Within the study of adsorption in HSE06+D4 (starting from r²SCAN's structures), the (010) surface of Cu4GeS4 (P21/c) is found to have an adsorption energy of H by HSE06+D4 of 0.75 eV.
Within the study of adsorption in HSE06+D4 (starting from r²SCAN's structures), the (0 1 0) HfTi5N5 surface (C2/m, monoclinic) is found to have an adsorption energy of H by HSE06+D4 of -0.79 eV, an adsorption energy of Cl by HSE06+D4 of -2.61 eV and an adsorption energy of H less that of Cl by HSE06+D4 of 1.83 eV.
Within the study of adsorption in HSE06+D4 (starting from r²SCAN+rVV10's structures), the (0 4 1) Ca5Al2Sb6 surface (Pbam, orthorhombic) is found to have an adsorption energy of H by HSE06+D4 of -0.57 eV.
Within the study of adsorption in HSE06+D4 (starting from r²SCAN's structures), the (10-12) Mg2ZnO3 surface (P-3m1, trigonal) (remark: at this coverage) is found to have an adsorption energy of H by HSE06+D4 of 1.384 eV.
Within the study of adsorption in HSE06+D4 (starting from r²SCAN's structures), the (0001) beta-PrZnPO surface is found to have an adsorption energy of H by HSE06+D4 of 1.68 eV.
Within the study of adsorption in HSE06+D4 (starting from r²SCAN's structures), the (1 1 0) PtAu3Ga8 surface (Pm-3m, cubic) (remark: on one of two sides that nearly tie) is found to have an adsorption energy of H by HSE06+D4 of -0.132 eV and an adsorption energy of H less that of CO by HSE06+D4 of 0.97 eV.
Within the study of adsorption in HSE06+D4 (starting from r²SCAN+rVV10's structures), the (1 1 0) US2O9 surface (P-1, triclinic) is found to have an adsorption energy of H by HSE06+D4 of -0.27 eV.
the (2 1 0) ZrPtSi surface (Pnma, orthorhombic) was studied in the study of adsorption in HSE06+D4 (starting from r²SCAN's structures), where its adsorption energy of H by HSE06+D4 equals -0.59 eV.
Within the study of adsorption in HSE06+D4 (starting from r²SCAN's structures), the (1 0 5) Pd2Pt3 surface (I4/mmm, tetragonal) is found to have an adsorption energy of H by HSE06+D4 of -0.72 eV, an adsorption energy of CO by HSE06+D4 of -2.08 eV and an adsorption energy of H less that of CO by HSE06+D4 of 1.36 eV.
the (1 1 0) HfTi2Ge surface (P4_2/n, tetragonal) was studied in the study of adsorption in HSE06+D4 (starting from r²SCAN's structures), where its adsorption energy of H by HSE06+D4 equals -1.306 eV.
Within the study of adsorption in HSE06+D4 (starting from r²SCAN's structures), the (11-20) 2H-zinc sulfide surface (slab: large) is found to have an adsorption energy of H by HSE06+D4 of 1.92 eV.
Within the study of adsorption in HSE06+D4 (starting from r²SCAN's structures), the (2 1 0) NbCuGe surface (Pnma, orthorhombic) is found to have an adsorption energy of H by HSE06+D4 of -0.655 eV, an adsorption energy of CO by HSE06+D4 of -1.67 eV and an adsorption energy of H less that of CO by HSE06+D4 of 1.01 eV.
the (0 1 0) Ag2CdSnSe2S2 surface (Pc, monoclinic) was studied in the study of adsorption in HSE06+D4 (starting from r²SCAN+rVV10's structures) (remark: at this coverage), where its adsorption energy of H by HSE06+D4 equals 1.09 eV.
the (0 0 1) Ti5AlPb2 surface (I4/mcm, tetragonal) was studied in the study of adsorption in HSE06+D4 (starting from r²SCAN's structures), where its adsorption energy of H by HSE06+D4 equals -1.14 eV.
Within the study of adsorption in HSE06+D4 (starting from r²SCAN's structures), the (3 1 -1) Zr2V2C3 surface (C2/m, monoclinic) is found to have an adsorption energy of H by HSE06+D4 of -1.36 eV.
Within the study of adsorption in HSE06+D4 (starting from r²SCAN+rVV10's structures), the (1 1 1) uranium dinitride surface (Fm-3m, cubic) is found to have an adsorption energy of H by HSE06+D4 of -1.44 eV.
Within the study of adsorption in HSE06+D4 (starting from r²SCAN's structures), the (0001) Hf2PSe2 surface (R-3m, rhombohedral) is found to have an adsorption energy of H by HSE06+D4 of 1.11 eV.
The (0001) surface of Ba3NiO4 (R-3) was studied in the study of adsorption in HSE06+D4 (starting from r²SCAN's structures), where its adsorption energy of H by HSE06+D4 equals -1.10 eV.
Within the study of adsorption in HSE06+D4 (starting from r²SCAN's structures), the (0 0 1) Cs5GeAs3 surface (Pnma, orthorhombic) (remark: at this coverage) is found to have an adsorption energy of H by HSE06+D4 of 0.35 eV and an adsorption energy of H less that of S by HSE06+D4 of 1.87 eV.
Within the study of adsorption in HSE06+D4 (starting from r²SCAN's structures), the (1 1 1) Zr2Ir6B surface (Fm-3m, cubic) is found to have an adsorption energy of H by HSE06+D4 of -1.02 eV.
Within the study of adsorption in HSE06+D4 (starting from r²SCAN's structures), the (001) surface of Hf4BN2 (C2/m) is found to have an adsorption energy of H by HSE06+D4 of -1.59 eV.
the (0 0 1) scheelite lutetium orthovanadate surface was studied in the study of adsorption in HSE06+D4 (starting from r²SCAN's structures), where its adsorption energy of H by HSE06+D4 equals -0.46 eV.
Within the study of adsorption in HSE06+D4 (starting from r²SCAN's structures), the (1 1 0) indium nitride surface (F-43m, cubic) (remark: at this coverage) is found to have an adsorption energy of H by HSE06+D4 of -1.09 eV.
Within the study of adsorption in HSE06+D4 (starting from r²SCAN's structures), the (0001) ZrRuSi surface (P-62m, hexagonal) is found to have an adsorption energy of H by HSE06+D4 of -1.267 eV.